* ordered Ba0.5Ca0.5O2 (C2/m): r2SCAN+rVV10 volume 14.7 Å³/atom
* MgNi2O5 (Cmcm), (010)-oriented surface: DFT (r2SCAN) work function 4.76 eV
* La7GaNb24O72 (Cm): DFT (r2SCAN) computed band gap 2.48 eV
* Zr2GaN (P63/mmc), dilute Cl solute: DFT (PBEsol) heat of solution of Cl on N's site 0.47 eV, heat of solution of Cl on N's site at saturation 2.89 eV, change of volume by one atom of Cl on N's site 10.2 Å³
* Sn24BePb7Te32 (R3m): HSEsol net moment 0.00 μB/atom
* La2MoN3 (Immm), (110) surface: DFT (r2SCAN) surface energy 1.12 J/m2
* OsNiSb4 (P2_1): DFT (r2SCAN) density 9.40 g/cm³, energy above competing phases 43 meV/atom, cohesive energy 3.92 eV/atom, states at Fermi level 0.04 per eV per atom
* Zn15Au2Y2 (R-3m), (10-11)-oriented surface: DFT (r2SCAN) surface energy 1.24 J/m2
* ScP5 (P2_1/m): optB86b-vdW energy of formation -0.50 eV/atom
* V2Te2O9 (Fdd2): DFT (r2SCAN) net moment 0.00 μB/atom
* NbGe (Immm): DFT (r2SCAN) computed band gap 0.00 eV
* Zn5Mo (Immm): DFT (r2SCAN) computed band gap 0.00 eV
* Sr3NiZn2 (Pnma), (101) surface: RPBE (remark: relaxed again to a volume 9% larger than its try's) adsorption energy of O by RPBE -1.97 eV
* Al7Zn5 (P-3m1): DFT (r2SCAN) shear modulus 31 GPa, Young's modulus 83 GPa
* W (Pm-3n), (100) surface: DFT (r2SCAN) surface energy 3.61 J/m2; vs measured: W (Im-3m): mean surface energy 2.9 J/m² (crystal-vapour)
* LaNiZn (P-62m), (11-20) surface, no spin: DFT (r2SCAN) surface energy 1.09 J/m2